First-principles data

La3Sc2Al3O12 in Ia-3d, cubic, temperature: 300; Boltzmann equation in r2SCAN; average lattice thermal conductivity at room temperature (r2SCAN): 7 W/(m K); 300 K lattice thermal conductivity (LTC) in the lowest-κ direction from r2SCAN Boltzmann transport calculations: 6.98 W/(m K); κL,max/κL,min at room temperature (r2SCAN, BTE): 1.00; ⟨Γ/ω⟩ (phonon BTE, r2SCAN, 300 K): 1.28 %; off-diagonal fraction κOD/κL at room temperature (BTE, r2SCAN): 12.32 %
ZnGa2SnN4 in P-42m, tetragonal, temperature: 300; Boltzmann equation in r2SCAN; average lattice thermal conductivity at room temperature (r2SCAN): 76.1 W/(m K); 300 K lattice thermal conductivity (LTC) in the lowest-κ direction from r2SCAN Boltzmann transport calculations: 75.01 W/(m K); κL,max/κL,min at room temperature (r2SCAN, BTE): 1.02; ⟨Γ/ω⟩ (phonon BTE, r2SCAN, 300 K): 0.27 %; off-diagonal fraction κOD/κL at room temperature (BTE, r2SCAN): 0.16 %
Sc2TeO6 in P42/mnm, temperature: 300; Boltzmann equation in r2SCAN; average lattice thermal conductivity at room temperature (r2SCAN): 18.3 W/(m K); 300 K lattice thermal conductivity (LTC) in the lowest-κ direction from r2SCAN Boltzmann transport calculations: 18.07 W/(m K); κL,max/κL,min at room temperature (r2SCAN, BTE): 1.03; ⟨Γ/ω⟩ (phonon BTE, r2SCAN, 300 K): 1.17 %; off-diagonal fraction κOD/κL at room temperature (BTE, r2SCAN): 2.30 %
rutile-type manganese(II) fluoride, temperature: 300; Boltzmann equation in r2SCAN (remark: without scattering by spins); average lattice thermal conductivity at room temperature (r2SCAN): 6.7 W/(m K); 300 K lattice thermal conductivity (LTC) in the lowest-κ direction from r2SCAN Boltzmann transport calculations: 5.91 W/(m K); κL,max/κL,min at room temperature (r2SCAN, BTE): 1.41 [experiment: thermal conductivity = 7.7 W/(m K) (single crystal, along a, 300 K)]
GdSbSiO6 in P312, trigonal, temperature: 300; Boltzmann equation in r2SCAN (remark: without scattering by spins); average lattice thermal conductivity at room temperature (r2SCAN): 10.7 W/(m K); 300 K lattice thermal conductivity (LTC) in the lowest-κ direction from r2SCAN Boltzmann transport calculations: 9.23 W/(m K); κL,max/κL,min at room temperature (r2SCAN, BTE): 1.24
GaSi4As in Imm2, temperature: 300; Boltzmann equation in r2SCAN; average lattice thermal conductivity at room temperature (r2SCAN): 46.0 W/(m K); 300 K lattice thermal conductivity (LTC) in the lowest-κ direction from r2SCAN Boltzmann transport calculations: 37.91 W/(m K); κL,max/κL,min at room temperature (r2SCAN, BTE): 1.56; ⟨Γ/ω⟩ (phonon BTE, r2SCAN, 300 K): 0.37 %; off-diagonal fraction κOD/κL at room temperature (BTE, r2SCAN): 0.27 %
Tm3YO6 in Ia-3, cubic, temperature: 300; Boltzmann equation in r2SCAN; average lattice thermal conductivity at room temperature (r2SCAN): 13.2 W/(m K); 300 K lattice thermal conductivity (LTC) in the lowest-κ direction from r2SCAN Boltzmann transport calculations: 13.18 W/(m K); κL,max/κL,min at room temperature (r2SCAN, BTE): 1.00; ⟨Γ/ω⟩ (phonon BTE, r2SCAN, 300 K): 1.30 %; off-diagonal fraction κOD/κL at room temperature (BTE, r2SCAN): 5.00 %
Ac2Si2O7 in Pnma, orthorhombic, temperature: 300; Boltzmann equation in r2SCAN; average lattice thermal conductivity at room temperature (r2SCAN): 1.03 W/(m K); 300 K lattice thermal conductivity (LTC) in the lowest-κ direction from r2SCAN Boltzmann transport calculations: 0.72 W/(m K); κL,max/κL,min at room temperature (r2SCAN, BTE): 1.68; ⟨Γ/ω⟩ (phonon BTE, r2SCAN, 300 K): 6.53 %; off-diagonal fraction κOD/κL at room temperature (BTE, r2SCAN): 38.72 %
NdTiTaO6 in Pna2_1, orthorhombic, temperature: 300; Boltzmann equation in r2SCAN; average lattice thermal conductivity at room temperature (r2SCAN): 5.01 W/(m K); 300 K lattice thermal conductivity (LTC) in the lowest-κ direction from r2SCAN Boltzmann transport calculations: 3.48 W/(m K); κL,max/κL,min at room temperature (r2SCAN, BTE): 1.98; mean relative phonon linewidth at room temperature (r2SCAN): 2.2 %; off-diagonal fraction κOD/κL at room temperature (BTE, r2SCAN): 12.00 %
alpha-NiS in P63/mmc, temperature: 300; Boltzmann equation in r2SCAN (remark: without scattering by spins); average lattice thermal conductivity at room temperature (r2SCAN): 6.1 W/(m K); 300 K lattice thermal conductivity (LTC) in the lowest-κ direction from r2SCAN Boltzmann transport calculations: 6.05 W/(m K); κL,max/κL,min at room temperature (r2SCAN, BTE): 1.01
TaNiGa in F-43m, cubic, temperature: 300; Boltzmann equation in r2SCAN; average lattice thermal conductivity at room temperature (r2SCAN): 27.5 W/(m K); 300 K lattice thermal conductivity (LTC) in the lowest-κ direction from r2SCAN Boltzmann transport calculations: 27.50 W/(m K); κL,max/κL,min at room temperature (r2SCAN, BTE): 1.00; ⟨Γ/ω⟩ (phonon BTE, r2SCAN, 300 K): 0.47 %; off-diagonal fraction κOD/κL at room temperature (BTE, r2SCAN): 0.18 %
La2BeO4 in P2_1/c, monoclinic, temperature: 300; Boltzmann equation in r2SCAN; average lattice thermal conductivity at room temperature (r2SCAN): 2.18 W/(m K); 300 K lattice thermal conductivity (LTC) in the lowest-κ direction from r2SCAN Boltzmann transport calculations: 1.85 W/(m K); κL,max/κL,min at room temperature (r2SCAN, BTE): 1.42; mean relative phonon linewidth at room temperature (r2SCAN): 3.5 %; off-diagonal fraction κOD/κL at room temperature (BTE, r2SCAN): 25.00 %
chalcopyrite BeSnAs2, temperature: 300; Boltzmann equation in r2SCAN; average lattice thermal conductivity at room temperature (r2SCAN): 25.8 W/(m K); 300 K lattice thermal conductivity (LTC) in the lowest-κ direction from r2SCAN Boltzmann transport calculations: 23.96 W/(m K); κL,max/κL,min at room temperature (r2SCAN, BTE): 1.11; ⟨Γ/ω⟩ (phonon BTE, r2SCAN, 300 K): 0.27 %; off-diagonal fraction κOD/κL at room temperature (BTE, r2SCAN): 0.39 %
NaMgF3 in Pnma, temperature: 300; Boltzmann equation in r2SCAN; average lattice thermal conductivity at room temperature (r2SCAN): 3.77 W/(m K); 300 K lattice thermal conductivity (LTC) in the lowest-κ direction from r2SCAN Boltzmann transport calculations: 3.59 W/(m K); κL,max/κL,min at room temperature (r2SCAN, BTE): 1.08; ⟨Γ/ω⟩ (phonon BTE, r2SCAN, 300 K): 3.60 %; off-diagonal fraction κOD/κL at room temperature (BTE, r2SCAN): 21.00 %
Sc2O2Te in P-3m1, trigonal, temperature: 300; Boltzmann equation in r2SCAN (remark: without scattering by electrons); average lattice thermal conductivity at room temperature (r2SCAN): 8.2 W/(m K); 300 K lattice thermal conductivity (LTC) in the lowest-κ direction from r2SCAN Boltzmann transport calculations: 6.80 W/(m K); κL,max/κL,min at room temperature (r2SCAN, BTE): 1.32
lanthanum tantalate (LaTaO4) in P2/c, monoclinic, temperature: 300; Boltzmann equation in r2SCAN; average lattice thermal conductivity at room temperature (r2SCAN): 2.5 W/(m K); mean relative phonon linewidth at room temperature (r2SCAN): 3.1 %; off-diagonal fraction κOD/κL at room temperature (BTE, r2SCAN): 30.75 %
MgCoCrS4 in Imma, orthorhombic, temperature: 300; Boltzmann equation in r2SCAN (remark: without scattering by spins); average lattice thermal conductivity at room temperature (r2SCAN): 19.7 W/(m K); 300 K lattice thermal conductivity (LTC) in the lowest-κ direction from r2SCAN Boltzmann transport calculations: 19.18 W/(m K); κL,max/κL,min at room temperature (r2SCAN, BTE): 1.04
CaSc2O4 in Fd-3m, temperature: 300; Boltzmann equation in r2SCAN; average lattice thermal conductivity at room temperature (r2SCAN): 13.6 W/(m K); 300 K lattice thermal conductivity (LTC) in the lowest-κ direction from r2SCAN Boltzmann transport calculations: 13.59 W/(m K); κL,max/κL,min at room temperature (r2SCAN, BTE): 1.00; ⟨Γ/ω⟩ (phonon BTE, r2SCAN, 300 K): 1.71 %; off-diagonal fraction κOD/κL at room temperature (BTE, r2SCAN): 5.65 %
HfSnO4 in P2/c, monoclinic, temperature: 300; Boltzmann equation in r2SCAN; average lattice thermal conductivity at room temperature (r2SCAN): 15.9 W/(m K); 300 K lattice thermal conductivity (LTC) in the lowest-κ direction from r2SCAN Boltzmann transport calculations: 12.52 W/(m K); κL,max/κL,min at room temperature (r2SCAN, BTE): 1.50; ⟨Γ/ω⟩ (phonon BTE, r2SCAN, 300 K): 1.09 %; off-diagonal fraction κOD/κL at room temperature (BTE, r2SCAN): 1.95 %
MgPtTeO6 in P42nm, temperature: 300; Boltzmann equation in r2SCAN; average lattice thermal conductivity at room temperature (r2SCAN): 28.8 W/(m K); 300 K lattice thermal conductivity (LTC) in the lowest-κ direction from r2SCAN Boltzmann transport calculations: 25.75 W/(m K); κL,max/κL,min at room temperature (r2SCAN, BTE): 1.36; ⟨Γ/ω⟩ (phonon BTE, r2SCAN, 300 K): 0.66 %; off-diagonal fraction κOD/κL at room temperature (BTE, r2SCAN): 0.95 %
CdZnTeS in Pmm2, temperature: 300; Boltzmann equation in r2SCAN; average lattice thermal conductivity at room temperature (r2SCAN): 6.8 W/(m K); 300 K lattice thermal conductivity (LTC) in the lowest-κ direction from r2SCAN Boltzmann transport calculations: 5.61 W/(m K); κL,max/κL,min at room temperature (r2SCAN, BTE): 1.35; ⟨Γ/ω⟩ (phonon BTE, r2SCAN, 300 K): 1.77 %; off-diagonal fraction κOD/κL at room temperature (BTE, r2SCAN): 0.74 %
TaIrGe in F-43m, cubic, temperature: 300; Boltzmann equation in r2SCAN; average lattice thermal conductivity at room temperature (r2SCAN): 34.8 W/(m K); 300 K lattice thermal conductivity (LTC) in the lowest-κ direction from r2SCAN Boltzmann transport calculations: 34.78 W/(m K); κL,max/κL,min at room temperature (r2SCAN, BTE): 1.00; ⟨Γ/ω⟩ (phonon BTE, r2SCAN, 300 K): 0.22 %; off-diagonal fraction κOD/κL at room temperature (BTE, r2SCAN): 0.38 %
Cs4GaAlBi4 in Pnma, orthorhombic, temperature: 300; Boltzmann equation in r2SCAN; average lattice thermal conductivity at room temperature (r2SCAN): 0.29 W/(m K); 300 K lattice thermal conductivity (LTC) in the lowest-κ direction from r2SCAN Boltzmann transport calculations: 0.22 W/(m K); κL,max/κL,min at room temperature (r2SCAN, BTE): 1.76; ⟨Γ/ω⟩ (phonon BTE, r2SCAN, 300 K): 3.67 %; off-diagonal fraction κOD/κL at room temperature (BTE, r2SCAN): 20.49 %
CdAlGe3Si3AsS in R3m, rhombohedral, temperature: 300; Boltzmann equation in r2SCAN; average lattice thermal conductivity at room temperature (r2SCAN): 19.6 W/(m K); 300 K lattice thermal conductivity (LTC) in the lowest-κ direction from r2SCAN Boltzmann transport calculations: 8.25 W/(m K); κL,max/κL,min at room temperature (r2SCAN, BTE): 3.06; ⟨Γ/ω⟩ (phonon BTE, r2SCAN, 300 K): 0.64 %; off-diagonal fraction κOD/κL at room temperature (BTE, r2SCAN): 0.40 %